First-principles data

rev-vdW-DF2 gives the band of the Si-H stretch of SiH bonded to three Si (3 modes per cell) at the reacting site after the step Si-H* + SiCl4 → Si-SiCl3* + HCl on Si(100)-(2×1), with one H on each dimer atom (1.2 nm² cell) (remark: not checked against measurements; the product may have lower forms) an out-of-plane IR intensity per cell of 25 km/mol.
DFT-PBEsol predicts that the band of the symmetric N-H stretch of weakly hydrogen-bonded NH2 bonded to Si (the lower in wavenumber of 2 such; one mode per cell) at the reacting site before the step N-H* + Hf(NEtMe)4 → N-Hf(NEtMe)3* + HNEtMe on (101) facet of SiO<sub>2</sub> (α-cristobalite) terminated by NH<sub>2</sub> at an areal density of 4.9 nm⁻² (1.6 nm² cell) (remark: not checked against measurements; one of several forms of this termination; rough, from few k-points) has an I<sub>IR</sub> per cell (in-plane, x + y) of 500 km/mol.